Calculated properties

crystal	space group	functional	average volume per atom [A^3/atom]
NbNi2Al	Fm-3m	LDA	12.6